Computed values

Compound & Space group & System & Theory & Remark & Result \\
\hline
amorphous hydrogenated silicon with 10 at.% hydrogen content (simulated as H12Si108) & - & reaction Si-Si + HCl → Si-Cl + H-Si of one molecule with one Si-Si bond, one typical bond, r = 2.37 Å, CN = 4 for the attacked Si and 4 for the leaving Si, all neighbors Si, leaving-atom angles to the bond 90°/96°/116° & r²SCAN+rVV10 & a learned potential made the glass & computed gap of the cell at Γ (before the molecule comes) 1.25 eV \\
Pca2_1 HfO2 (111) slab in vacuum (6 cation layers) & - & polar axis c, 1×2 cell, 2 OH⁻ on the positive face and 2 H⁺ on the negative face, doped with 1 Si for Hf per 90 Å² cell, dopants in the middle layers & one-shot HSE06 on r²SCAN+rVV10 orbitals and geometries & not checked against measurements & solution energy (taking up α-cristobalite and giving off monoclinic HfO2) 2.438 eV per Si \\
fluorinated monoclinic HfO2(-111), with 18.3 F per nm² & - & C atom (bonded to 2 H and 2 C; one of 2 alike) of intact adsorbed BuSH, coverage 0.76 per nm² & HSE06 ΔSCF on r²SCAN+rVV10 geometries & its lab check passed, but had no case like this; the surface is metastable, as it has a lower form; a bond of the surface opens & core-level C 1s binding energy (from the vacuum level of the adsorbate-free surface, calibrated to one measured line) 290.68 eV \\
aqueous cleavage of the Ti-N bond of Ti(OH)3-NHTi(OH)3 (a cluster model of the oxidised surface of a nitride of Ti) by NH2OH (by its O) & - & extra explicit waters: 3, etchant: 1 M, path: new group binds to the metal first & ωB97M-V/C-PCM//B3LYP-D4 & this method missed its lab check; the change with temperature is unreliable; rough, as its top isn't a saddle; the metal has fewer neighbors than in many solids, so may react far more easily than its film; the metal may hold too few waters; ωB97M-V's barriers on metals are below measured ones; forms with a further bridge, which can be much lower, were left out & log10 of the Eyring rate per bond in s⁻¹ (80 °C, 1 mol/L of etchant) 9.3 \\
reaction Co(tmeda)Cl2* → Co(CH3N(CH3)CH2CHN(CH3)CH3)Cl2* + H* on Si-terminated CoSi2(111) precovered with 6.1 I per nm² & - & 1.49 nm² cell, tmeda: tetramethylethylenediamine & optB88-vdW//rev-vdW-DF2 & the same calculation in rev-vdW-DF2 missed its lab check on clean surfaces' barriers; the barrier may be too high, as the path starts above the reactants' lowest state; the layer rearranges into a higher form than its reference, and a lower one may exist; the search may have missed a lower arrangement of the layer; the clean surface was searched harder than the layer; it binds differently on the clean surface; the clean surface's value is doubtful & energy of the transition state less that on the clean surface, both relative to the gas 3.50 eV \\
indium gallium zinc oxide & R3m, rhombohedral & Co_i defect & r²SCAN with HSE06 band edges & a lower state may be missing; a further charge may be stable; a charge may not be stable; the carriers may be the host's own; the guest may have taken a host atom's site & highest stable charge 4 e \\
a-InGaO (In:Ga = 1:1) & - & In atom (bonded to 6 O; 3.16 Å from the defect) at interstitial H (charge +1; as a hydroxyl; nearest metals Ga at 2.5 Å, In at 2.7 Å, In at 2.7 Å, Ga at 2.8 Å and In at 3.1 Å) & HSE06 on r²SCAN geometries & such values missed their lab check, which had only other elements; a learned potential made the glass & quadrupole coupling C_Q of ¹¹⁵In -149 MHz \\
bilayer of GaSe-type Ga2SSe (S-Ga-Ga-Se from the bottom) on SnS2 in AbC BccB stacking & - & stacking notation starts at the bottom, capitals mark anions, common in-plane lattice imposed on the layers & rev-vdW-DF2 with spin-orbit coupling & not checked against measurements & computed band gap 0.8 eV \\
a single Mg adatom at an A step (with a square microfacet) of Ir(111) & - & - & transition-state theory on RPBE with r²SCAN+rVV10's prefactor & the same calculation in r2SCAN+rVV10 missed its lab check on barriers & rate per path of hopping along the step's foot (25 °C) 680000 s⁻¹; rate per path of hopping along the step's foot (100 °C) 1.7e+07 s⁻¹; rate per path of hopping along the step's foot (250 °C) 6.5e+08 s⁻¹; rate per path of hopping along the step's foot (400 °C) 4.9e+09 s⁻¹ \\
rhombohedral lanthanum aluminate & R-3c, rhombohedral & v_Al defect, total magnetic moment 1 μB for q = 0 and 0 μB for q = -1 & DD-r²SCAN & the same atoms are lower as another defect; one charge is never the lowest (negative U); such values missed their lab check & vertical emission energy if radiative (electron capture at charge 0) 2.98 eV; vertical photoionization energy (electron release from charge -1) 6.04 eV; vertical emission energy if radiative (hole capture at charge -1) 0.21 eV; vertical photoionization energy (hole release from charge 0) 3.26 eV \\
β-Si3N4(0001) termination carrying 6.0 OH + 6.0 NH per nm² & - & intact adsorbed MgCp2, 0.67 nm⁻² coverage & r²SCAN on r²SCAN+rVV10 geometries & the surface is metastable, as it has a lower form & shift of the vacuum level by the adsorbate (relative to the adsorbate-free surface) -0.01 eV \\
an N vacancy with added 2 H near the interface of Si3N4 on the polar faces of GaN & - & 1.4 Å into the GaN from interface 1, the Ga face, (0001), of GaN against Si3N4 & HSE06 & one site in one model; the passivant doesn't stay bonded at the defect; its depth differs with its charge; this method missed its lab check & isotropic Ga-69 hyperfine coupling of the atom with the most spin (charge state +2) 1632.5 MHz \\